We ran HSE06 on Ba2Lu2AgAuSe2Te4 (Amm2) and found that its computed band gap is 1.33 eV.

When Ta3Si (Pm-3m) is calculated with AM05, the computed band gap is 0.00 eV. Experimentally, Ta3Si (A15, Pm-3n) has a band gap of 0 eV (a metal, no gap).

We ran LAK on Ba2PtH4 (I4/mmm) (on the lattice of Sr2PtH4) and found that its computed band gap is 2.23 eV.

We ran PBEsol on Cs2AgTlCl4F2 (I4/mmm) and found that its computed band gap is 0.00 eV.

When LaPd4Zn (Cmmm) (-3% biaxial strain in the (100) plane) is calculated with HISS, the computed band gap is 0.00 eV.

We ran HISS on WV2S5Te (Cm) (fixed WMo2S5Te cell) and found that its computed band gap is 0.00 eV.

When Na2CdGeS4 (I-4) is calculated with DD-RSH-CAM, the computed band gap is 4.35 eV.

When In4BiSb3 (I4mm) (at 0.5 GPa) is calculated with r2SCAN, the computed band gap is 0.00 eV.

When LiRuF6 (P312) (under biaxial strain of +2% in the (11-20) plane) is calculated with r2SCAN, the computed band gap is 1.88 eV.

When In2CN2O2 (P6_3/mmc) is calculated with HSE06, the computed band gap is 3.31 eV.

When AgBaOH (P4/nmm) is calculated with LDA, the computed band gap is 0.00 eV.

When GeSi3O8 (P2/m) is calculated with r²SCAN+rVV10, the computed band gap is 4.81 eV.

We ran r2SCAN on LaYCu2O2Te2 (P4mm) and found that its computed band gap is 1.50 eV.

When Cd3HgS2Te2 (P3m1) (-1% [0001] uniaxial strain) is calculated with HSEsol, the computed band gap is 0.50 eV.

We ran BEEF-vdW on Ba2SbZnN (P4/mmm) and found that its computed band gap is 0.00 eV.

When MgZn2F6 (P-31m) (at 8 GPa) is calculated with DD-RSH-CAM, the computed band gap is 11.95 eV.